{"compound": "reaction Ru(EtCp)(dmpd)* → Ru(CH3C(CH)CHC(CH2)CH3)(EtCp)* + H* on Ru(0001) precovered with 7.5 NH per nm²", "system": "1.59 nm² cell, dmpd: 2,4-dimethylpentadienyl", "method": "r2SCAN+rVV10//rev-vdW-DF2", "remark": "the same calculation in rev-vdW-DF2 missed its lab check on clean surfaces' barriers", "forward barrier Ea,fwd, referenced to the adsorbed reactant [eV]": 0.48}